First-principles data

CeCrS3 (cerium chromium sulfide) (Pnma); r2SCAN; density of states within about 0.4 eV of the Fermi level: 0.594 states/eV per atom; spin polarisation near the Fermi level: 85.78 %; largest spin moment on one atom: 2.975 μB
Cu3Sn (P63/mmc), Pb substituting for Cu, 1 in 18; r2SCAN (remark: doubtful); substitution energy: 2.20 eV
Cd2SnSiP4 (I-4), (100) surface plane, film thickness 5.8 Å; PBEsol; electron affinity: 3.89 eV
In2SeS (P3m1), As_Se center (site 2 of 3), substituted fraction x = 1/9; B1WC; net spin moment of the cell: 1 μB; largest spin moment on one atom: 0.231 μB
Sc2HfGe2 (scandium hafnium germanide) (P4/mbm); PET-OMAD-S (machine-learned potential) (remark: without LO-TO splitting); highest zone-center phonon: 263 cm⁻¹
Ti-Co-Pt-Al compound TiCoPtAl (I-4m2), Ta_Ti center, substituted fraction x = 1/8; HSE06 (remark: doubtful: the average over energy may be far from the value at the Fermi level itself, and can even change the other way); density of states within about 0.4 eV of the Fermi level: 0.325 states/eV per atom
NpAu2Si2 (neptunium gold silicide) (I4/mmm), (100) surface plane, film thickness 8.3 Å; PBEsol; work function: 4.28 eV
Ge5Si9C2 (Pm), neutral v_Si center (site 8 of 9), 32-atom host supercell; PBEsol; calculated gap between filled and empty levels: 0.000 eV
ScZrCoGe2 (scandium zirconium cobalt germanide) (C2/m), neutral Zr_i center, 30-atom host supercell; vdW-DF-C09; density of states within about 0.4 eV of the Fermi level: 0.591 states/eV per atom
Ta13Nb3 (Amm2); MS0; density of states within about 0.4 eV of the Fermi level: 1.305 states/eV per atom
Al-Y compound AlY (Pm-3m), (110) surface plane, film thickness 12.6 Å; LDA; density of states within about 0.2 eV of the Fermi level: 0.531 states/eV per atom
W2Mo3S6Se4 (Cm), 2D sheet, number of layers: 1; optB88-vdW; electron affinity: 4.17 eV
hexagonal diplatinum silicide; HISS; density of states within about 0.4 eV of the Fermi level: 0.148 states/eV per atom
Ca-Mg-In compound Ca4MgIn3 (R-3m); MS-B86bl; density of states within about 0.4 eV of the Fermi level: 0.487 states/eV per atom
vacancy-ordered double perovskite cesium hexabromostannate(IV); r²SCAN+SOC (remark: doubtful: it includes the strain energy of another functional's geometry); formation energy: -1.57 eV per atom
Zr3TiS8, P substituting for S (next to 1 Ti and 2 Zr) in a sheet, 1 in 24; r²SCAN+SOC (remark: doubtful: it includes the strain energy of another functional's geometry); substitution energy: 2.87 eV
LiAlO2 (I41/amd), (110) surface, 5.5 Å film; PBEsol; ionization energy: 5.97 eV
Ca3Zn11 (Immm); r2SCAN; elastic Debye temperature: 304.2 K
Sc-V-Ru compound Sc3VRu4 (P4/mmm), Nb_Sc center (14-fold site), substituted fraction x = 1/12; r2SCAN (remark: doubtful); substitution energy: -0.15 eV
Sr-La-Pt compound Sr3LaPt8 (Cm), neutral v_Sr center (next to 3 La, 12 Pt and 1 Sr), 36-atom host supercell; PBEsol; density of states within about 0.4 eV of the Fermi level: 0.583 states/eV per atom
Cu-Zn-Ga compound Cu9ZnGa2 (P4/mmm), neutral Zn_Ga center, 48-atom host supercell; r2SCAN; density of states within about 0.4 eV of the Fermi level: 0.279 states/eV per atom
Ba-Sr-Ca compound Ba8Sr2Ca (P-1); PBEsol; density of states within about 0.4 eV of the Fermi level: 1.438 states/eV per atom
MgSn3Zn2O6 (magnesium tin zinc oxide) (Cm), neutral Cu_i center, 24-atom cell, μi = μi(pure element); rVV10 (remark: doubtful: a label or description may not fit the structure that was computed); formation energy: 2.40 eV
Ti-Ni compound TiNi7 (Fm-3m), Hf_Ti center, substituted fraction x = 1/4; r²SCAN+rVV10; density of states within about 0.4 eV of the Fermi level: 0.944 states/eV per atom; spin polarisation near the Fermi level: -64.87 %; net spin moment of the cell: 12.29 μB; largest spin moment on one atom: 0.985 μB
Ag2HPS4 (P1); HSE06; calculated widest gap near the Fermi level: 2.973 eV; calculated gap between filled and empty levels: 2.973 eV
Mo-Ni compound MoNi5 (P-62m), (10-10) surface plane, film thickness 15.1 Å; PBEsol; work function: 4.89 eV
CaRuBN (P4/nmm), (100) surface plane, film thickness 3.6 Å; PBEsol; density of states within about 0.2 eV of the Fermi level: 1.221 states/eV per atom
Co-Pd compound CoPd5 (R32); PBEsol; density of states within about 0.4 eV of the Fermi level: 1.414 states/eV per atom; spin polarisation near the Fermi level: -47.57 %; largest spin moment on one atom: 2.203 μB
Mg-Sc-Pt compound MgScPt (P31m), Au_Pt center (next to 6 Mg and 3 Sc), substituted fraction x = 1/18; MS0; density of states within about 0.4 eV of the Fermi level: 0.706 states/eV per atom
MgCd5S4Te2 (Cm), Zn_Cd center (site 3 of 5), substituted fraction x = 1/15; r2SCAN; lattice constant a: 15.80 Å; lattice constant b: 4.296 Å; lattice constant c: 10.14 Å; mean distance from the doped site to its 4 nearest neighbours: 2.498 Å; change in volume per atom: -1.249 %
Ge3Si5 (I-42m); HSE06; calculated band gap: 1.06 eV
brannerite UTi2O6, Sc_Ti center, substituted fraction x = 1/8; PBEsol; net spin moment of the cell: 6.999 μB; largest spin moment on one atom: 1.330 μB